Calculated properties

| Crystal | Space group | Functional | Largest lasting moment of a d shell in the paramagnet [μB] | Largest instantaneous moment of a d shell [μB] | Mass enhancement of the quasiparticles |
|---|---|---|---|---|---|
| Ru8Si | I4/mmm | PBEsol+DMFT | 0.126 | 1.581 | 1.204 |